According to MS0, a (0 1 0)-oriented VFe2Pd6 surface in Fmmm (slab thickness = 11.2 Å) (remark: doubtful) has a density of states N(E) averaged over approximately E_F ± 0.2 eV of 0.587 states/eV per atom, a spin polarization near E_F of -45.95 % and a largest local magnetic moment (spin contribution) of 3.284 μB.

At the DFT (r2SCAN) level, a (1 0 0)-oriented Ag3CuIn surface in Pnma (slab thickness = 7.0 Å) shows a density of states N(E) averaged over approximately E_F ± 0.2 eV of 0.300 states/eV per atom.

According to r2SCAN+D3(BJ), a 2D slab of NbW2MoS8 in Pm (1 layer thick) has a density of states N(E) averaged over approximately E_F ± 0.2 eV of 0.273 states/eV per atom.

According to DFT-PBEsol, Ba3Ag4Sn2 in C2/m has a density of states N(E) averaged over approximately E_F ± 0.2 eV of 0.701 states/eV per atom.

According to DFT (r2SCAN), a (0 1 0)-oriented V2IrTe6 surface in C2/m (slab thickness = 4.0 Å) has a density of states N(E) averaged over approximately E_F ± 0.2 eV of 0.496 states/eV per atom, a spin polarization near E_F of 32.00 % and a largest local magnetic moment (spin contribution) of 1.695 μB.

At the DFT (r2SCAN) level, a (11-20)-oriented Ta3C2 surface in R-3m (slab thickness = 10.9 Å) shows a density of states N(E) averaged over approximately E_F ± 0.2 eV of 0.504 states/eV per atom.

At the AM05 level, the (10-10) surface of Mg3CuAl3Ge2 in P-62m (5.8 Å film) shows a density of states N(E) averaged over approximately E_F ± 0.2 eV of 0.567 states/eV per atom.

At the DFT (r2SCAN) level, scandium monogermanide in Pnma shows a density of states N(E) averaged over approximately E_F ± 0.2 eV of 0.423 states/eV per atom.

According to r2SCAN+rVV10, the (100) surface of Nb2Fe in I4/mmm (4.7 Å film) has a density of states N(E) averaged over approximately E_F ± 0.2 eV of 0.934 states/eV per atom, a spin polarization near E_F of 7.66 % and a largest local magnetic moment (spin contribution) of 2.824 μB.

According to DFT (r2SCAN), the (001) surface of ZrTiN in C2/m (9.9 Å film) has a density of states N(E) averaged over approximately E_F ± 0.2 eV of 0.864 states/eV per atom.

At the hybrid DFT (HSE06) level, a (110)-oriented film of RuCuZn2 (ca. 8 Å thick, outermost copper exchanged for palladium) shows a density of states N(E) averaged over approximately E_F ± 0.2 eV of 0.537 states/eV per atom.

At the AM05 level, a (1 1 0)-oriented Pd4AgO8 surface in C2/m (slab thickness = 10.4 Å) shows a density of states N(E) averaged over approximately E_F ± 0.2 eV of 0.622 states/eV per atom.

At the DFT-PBEsol level, a (1 0 0)-oriented TiAuAl surface in I4mm (slab thickness = 8.8 Å) shows a density of states N(E) averaged over approximately E_F ± 0.2 eV of 0.838 states/eV per atom.

At the r2SCAN+SOC level, the (001) surface of TaNb2 in I4/mmm (4.9 Å film) shows a density of states N(E) averaged over approximately E_F ± 0.2 eV of 0.886 states/eV per atom.

According to HISS, the (110) surface of HfMnIrRh in F-43m (6.6 Å film) has a density of states N(E) averaged over approximately E_F ± 0.2 eV of 0.336 states/eV per atom and a largest local magnetic moment (spin contribution) of 4.498 μB.

According to MS-B86bl, a (0 0 1)-oriented ordered Zr0.2Ti0.8 surface in I4/m (slab thickness = 8.3 Å) has a density of states N(E) averaged over approximately E_F ± 0.2 eV of 1.930 states/eV per atom.